1. a-Si2N2O terminated by NH2 (1.7 nm⁻²), OH (3.4 nm⁻²) and NH (3.4 nm⁻²), surface N atom (bonded to H and Si, and to C of the adsorbate; 1.2 Å below the adsorbate-free surface's top heavy atom) beside reacted CF3COOH (inserted into a surface Si-N bond), 0.85 nm⁻² coverage: r²SCAN ΔSCF on r²SCAN+rVV10 geometries (remark: its lab check passed, but had no case like this; one small patch, and a learned potential made the glass; the surface is metastable, as it has a lower form; other products may be lower) N 1s binding energy (referenced to the vacuum level of the adsorbate-free surface, calibrated to one measured line) 403.72 eV, binding energy offset of the nitrogen 1s photoemission peak from the substrate's own peak 1.52 eV, initial-state term of ΔE_B(N 1s) relative to the substrate line 1.00 eV, final-state relaxation term in BE(N 1s) − BE(substrate N 1s) 0.52 eV